Simulation summary

compound; space group; method; formation energy from the elements [eV per atom]
tetragonal Cu2BeGeSe4; I-4; r2SCAN; -0.5